Computed values

When Ti on C's site in C (Fd-3m) (charge -1, spin 1/2, about D2d symmetry, nucleus: C with 4 C at 1.52 to 1.54 Å, 5.06 Å from the atom with the most spin, mean of 8 alike) is calculated with r2SCAN on HSE06 geometries (remark: in a test radical the isotropic part was over 25% off the all-electron value), the isotropic ¹³C hyperfine coupling a is 3.66 MHz and the axial ¹³C hyperfine coupling b (A∥ = a + 2b) is 0.06 MHz.
We ran HSE06 on Zn substituting for Si (ZnSi) in 4H-silicon carbide (4H polytype, charge +1, spin 3/2, on the hexagonal site of Si, about C3v symmetry, nucleus: C with 4 Si at 1.88 to 1.89 Å, 2.95 Å from the atom with the most spin, mean of 3 alike) and found that its isotropic ¹³C hyperfine coupling a is 3.19 MHz, its axial ¹³C hyperfine coupling b (A∥ = a + 2b) is 1.76 MHz, its net spin on the atom (in its Voronoi cell) is 0.047 electrons, its net s spin on the atom (in its PAW sphere) is 0.002 electrons and its net p spin on the atom (in its PAW sphere) is 0.028 electrons.
We ran DD-PBE0 on HSE06 geometries on C on Si's site next to a vacancy of O in α-quartz SiO2 (P3221) (charge -1, spin 1/2, about C1 symmetry, nucleus: C with 2 O at 1.35 to 1.38 Å and 1 Si at 1.87 Å, part of the defect and with the most spin) and found that its isotropic ¹³C hyperfine coupling a is 116 MHz, its axial ¹³C hyperfine coupling b (A∥ = a + 2b) is 76.4 MHz and its net spin on the atom (in its Voronoi cell) is 0.716 electrons.
We ran PBEsol on HSE06 geometries on a C–Ga defect pair (C_i–Ga_Si) in diamond cubic silicon (charge 0, spin 1/2, about C2v symmetry, nucleus: C with 2 Si at 1.82 Å and 1 Ga at 1.92 Å, part of the defect and with the most spin) and found that its isotropic ¹³C hyperfine coupling a is 38.5 MHz, its axial ¹³C hyperfine coupling b (A∥ = a + 2b) is 37.6 MHz and its net spin on the atom (in its Voronoi cell) is 0.441 electrons.
We ran PBEsol on HSE06 geometries on a C–C defect pair (CO–CO) in baddeleyite-type hafnium oxide (charge -1, spin 1/2, on the O site with 4 Hf at a mean 2.20 Å and the O site with 3 Hf at a mean 2.08 Å, about C1 symmetry, nucleus: C with 1 C at 1.47 Å and 4 Hf at 2.12 to 2.35 Å, part of the defect, 1.47 Å from the atom with the most spin) and found that its isotropic ¹³C hyperfine coupling a is -1.34 MHz, its axial ¹³C hyperfine coupling b (A∥ = a + 2b) is 16.5 MHz and its net spin on the atom (in its Voronoi cell) is 0.203 electrons.
We ran HSE06 on C substituting for La (CLa) in A-type lanthanum oxide (charge +3, spin 1, about C1 symmetry, nucleus: C with 3 O at 1.28 to 1.31 Å and 2 La at 3.10 to 3.21 Å, part of the defect, 3.82 Å from the atom with the most spin) (remark: a lower, rearranged state exists; not fully relaxed) and found that its isotropic ¹³C hyperfine coupling a is -1.73 MHz, its axial ¹³C hyperfine coupling b (A∥ = a + 2b) is 0.33 MHz, its net spin on the atom (in its Voronoi cell) is -0.002 electrons and its net p spin on the atom (in its PAW sphere) is -0.002 electrons.
When B on Si's site next to C on N's site in beta-Si3N4 (P63/m) (charge +1, spin 1/2, on the N site with 3 Si at a mean 1.73 Å, about C1 symmetry, nucleus: C with 1 N at 1.54 Å and 2 Si at 1.88 Å, part of the defect and with the most spin) is calculated with PBEsol on HSE06 geometries, the isotropic ¹³C hyperfine coupling a is 105 MHz, the axial ¹³C hyperfine coupling b (A∥ = a + 2b) is 64.5 MHz and the net spin on the atom (in its Voronoi cell) is 0.674 electrons.